Computed values

- gaseous MoF4⁻, quartet, anion of: molybdenum tetrafluoride: ωB97M-V//ωB97X-D3(BJ) (remark: the doublet is spin-contaminated, so the true gap may differ much) electronic energy of the doublet relative to the quartet 0.44 eV
- non-crystalline silicon oxycarbide containing 9 atom % C but no H (simulation cell Si₄₂C₁₀O₆₄), reaction Si-C + HF → Si-F + H-C of one molecule with one Si-C bond, at one 1.98 Å bond picked for a low product, with the attacked Si bonded to 3 O and 1 C, and the leaving C to 4 Si at angles of 108°, 108° and 120° to the bond: r2SCAN on r2SCAN+rVV10 geometries (remark: the same calculation in r2SCAN+rVV10 missed its lab check on reaction energies; the glass is a bond-switching model) reaction energy (from the free gas and the empty glass, negative if favourable) -2.48 eV
- amorphous In-Zn oxide (In:Zn = 1:1), Zn atom (neighbours O at 1.92, 1.95 and 2.06 Å; H at 1.73 Å; nearest metal Zn at 2.83 Å; 1.73 Å from the defect) at an O vacancy holding one H (charge +1; as H on metal; the missing O was bonded to 3 In and 1 Zn; nearest metals Zn at 2.0 Å, In at 2.2 Å, In at 2.2 Å, In at 2.7 Å and Zn at 3.3 Å): HSE06 ΔSCF on r2SCAN geometries (remark: not checked against measurements; a learned potential made the glass; without the cell's charged background, about 0.2 eV higher per unit of positive charge) core-level Zn 2p binding-energy shift (relative to its element's mean in the defect-free film) 0.32 eV
- one Ru atom on free-standing pristine monolayer InSe, at the transition state for passing through: r2SCAN+rVV10 distance from the sheet's mid-plane 3.87 Å, Bader charge of Ru 0.37 e, shortest Ru-Se distance 2.55 Å, deformation energy of the sheet 0.25 eV
- CH₂CHCCH(ads) → CHCHCCH(ads) + H(ads) on the Cu(111) surface: optB88-vdW//rev-vdW-DF2 (remark: not checked against measurements) reaction energy (each species adsorbed separately) 0.69 eV
- freestanding (011)-oriented HfO₂ thin film 8 cation layers thick, cut from the ferroelectric orthorhombic Pca2_1 phase, polar axis ∥ c, surface O-to-F exchange (2 F per O) at a coverage of 1 exchanged O per 37 Å² on each face: r2SCAN+rVV10 (remark: not checked against measurements; it may have no barrier to the lower form; only metastable) mean bond length of F bound to 1 cation (at the polarization's positive face) 1.91 Å, mean Bader charge of F bound to 1 cation (at the polarization's positive face) -0.70 e, mean bond length of F bound to 2 cations (at the polarization's positive face) 2.16 Å, mean Bader charge of F bound to 2 cations (at the polarization's positive face) -0.79 e, mean bond length of O bound to 3 cations (at the polarization's positive face) 2.10 Å, mean Bader charge of O bound to 3 cations (at the polarization's positive face) -1.29 e
- periodic (100) heterostructure of rutile-structured TiO₂ and ZrO₂, period of 3 + 3 cation planes, relaxed to zero stress, P2, referred to the parent rutile axes: r2SCAN+rVV10 (remark: not checked against measurements; undoped rutile TiO2 comes out much too soft) mean polar displacement of Ti along a 0.000 Å, mean polar displacement of Ti along b 0.000 Å, mean polar displacement of Ti along c 0.223 Å
- polar orthorhombic ZrO₂ (space group Pca2_1) with 3.12% of the cations replaced by Nb and 1.56% of the anions replaced by N, no applied stress, one quasirandom Zr₃₁NbO₆₃N supercell, lowest-energy route found for polarity inversion of 32 f.u., path unconstrained: HSE06 on r2SCAN+rVV10 geometries (remark: not checked against measurements; its saddle is one of uniform reversal) switching barrier 37.4 meV per formula unit
- gaseous CF3CFC(O)CF2CF3: ωB97M-V//ωB97X-D3(BJ) (remark: not checked against measurements) adiabatic ionization energy (the cation is rearranged) 9.65 eV
- tungsten (Im3̄m), O interstitial at the 1/2⟨111⟩ screw dislocation, 1/2⟨111⟩ dislocation, line along ⟨111⟩, one defect every 8.2 Å along the dislocation: DFT (PBEsol) distance from O to its nearest atom (in the bulk) 1.94 Å, Löwdin charge of O (in the bulk) -0.46 e
- Mg and Si co-doped wurtzite AlN (8.33% and 8.33% of cation sites, respectively), zero pressure, single Al₄₀Mg₄Si₄N₄₈ SQS realization, uniform (no nucleation or domain walls) switching through the layered hexagonal structure: r2SCAN+rVV10 (remark: this method missed its lab check; real films switch at far lower fields) intrinsic coercive field from the path's steepest slope (forward) 31.3 MV/cm, intrinsic coercive field from the path's steepest slope (backward) 31.4 MV/cm
- reaction Ni(cyclo[CCHCHCHCH])(CH2CHCH2)* → Ni(CH2CHCH2)* + cyclo[CCHCHCHCH]* on Ni-terminated δ-Ni2Si(100) (axes b < a < c): rev-vdW-DF2 (remark: this method puts whole depositions too far uphill) reaction energy (each species adsorbed separately) 0.39 eV
- first intermediate in the aqueous cleavage of the Si-N bond of Si(NH2)3-NHCH3 (a cluster model of SiCN) by HF with H3O⁺, 3 further explicit waters, etchant at 1 mol/L, its parts already together, associative path; at this point: adduct: B3LYP-D4/C-PCM Si-N distance (bond to the leaving group) 1.877 Å, Si-O distance (new bond) 1.815 Å, angle between the new bond and the bond to the leaving group 88 degrees
- LiPt (P6̄m2), DFT-r2SCAN optimised crystal structure: r2SCAN + SOC mean Fermi velocity 9.03 ×10⁵ m/s
- a-SiO₂ (4.1 OH/nm²), C atom (in a molecule with no bond to the surface; bonded to H, 2 C and Hf; one of 5 alike) of intact adsorbed HfCp(NMe2)3, surface coverage 0.69 nm⁻²: HSE06 ΔSCF on r2SCAN+rVV10 geometries (remark: not checked against measurements; one small patch, and a learned potential made the glass; the surface is metastable, as it has a lower form; at best metastable, as a reacted form is lower) core-level C 1s binding-energy shift (relative to C bonded to H, 2 C and Hf in gaseous HfCp(NMe2)3) 0.65 eV
- amorphous In-Ga-Zn oxide (In:Ga:Zn = 4:2:3), O atom (bonded to 2 In, 1 Ga and 1 Zn; 3.90 Å from the defect) at an O vacancy holding two H (charge 0; as two H on metals; the missing O was bonded to 3 In; nearest metals In at 1.9 Å, In at 2.2 Å, In at 2.3 Å, Zn at 2.9 Å and Zn at 3.2 Å): r2SCAN meta-GGA (remark: such values missed their lab check; a learned potential made the glass) quadrupole coupling C_Q of ¹⁷O -3.04 MHz, field-gradient asymmetry η 0.42
- gaseous RuHF3⁺, doublet, cation of: trifluorohydridoruthenium: ωB97X-D3(BJ) Hirshfeld charge on the Ru atom 1.09 e, Hirshfeld charge on the H atom 0.10 e, least positive Hirshfeld charge on one F atom -0.09 e, most positive Hirshfeld charge on one F atom -0.05 e, Hirshfeld spin population on the Ru atom 0.78, Hirshfeld spin population on the H atom 0.00
- rhodium metal (Fm3̄m), cobalt replacing rhodium at the 60-degree (1/2)⟨110⟩ dislocation, slip vector 1/2⟨110⟩ on (111), line sense along ⟨110⟩, one defect per 8.0 Å of dislocation length: DFT (PBEsol) distance from Co to its nearest atom (in the bulk) 2.65 Å, Löwdin charge of Co (in the bulk) 0.45 e, Hirshfeld moment of Co (in the bulk) 1.54 μB
- gas-phase dissociation Cu(acac)(PH3) → Cu(PH3) + acac, acac: acetylacetonato: r2SCAN-D4//ωB97X-D3(BJ) (remark: not checked against measurements) bond dissociation energy at 0 K 4.38 eV
- intermediate of the gas-phase ligand exchange Cu(hfac)(vtms) + AlH3 → CuH(vtms) + AlH2(hfac), singlet, with both the old and the new bonds; hfac: hexafluoroacetylacetonate, vtms: vinyltrimethylsilane, SiC5H12: ωB97X-D3(BJ) Cu-O distance (bond that the reaction breaks) 2.38 Å, Cu-O Mayer bond order (bond that the reaction breaks) 0.07, Al-H distance (bond that the reaction breaks) 1.70 Å, Al-H Mayer bond order (bond that the reaction breaks) 0.62, Cu-H distance (bond that the reaction forms) 1.72 Å, Cu-H Mayer bond order (bond that the reaction forms) 0.32
- pristine GaP(110), surface P atom (bonded to 3 Ga; level with the surface's top heavy atom; one of 6 alike): r2SCAN on r2SCAN+rVV10 geometries Bader charge of P (ground state) -0.76 e, Bader charge of P (with the core hole, counting its charge) -0.80 e
- H_i in a-InGaZnO₄, charge: +1, species: hydroxyl, metal neighbors of O: Zn 2.04 Å, Ga 2.17 Å, In 2.32 Å, H to next O: 1.85 Å: r2SCAN meta-GGA (remark: a learned potential made the glass; this method's wavenumbers just missed their lab check) harmonic O-H stretch wavenumber 3308 cm-1, O-H bond length 0.986 Å, Bader charge of H 0.59 e
- W2N (I41/amd): r2SCAN meta-GGA lattice constant a 4.288 Å, lattice constant c 7.860 Å
- CHNH* dissociation into CH* and NH* on the Co/Si-terminated CoSi₂(110) surface: RPBE//rev-vdW-DF2 (remark: not checked against measurements) reaction energy (each species adsorbed separately) -0.44 eV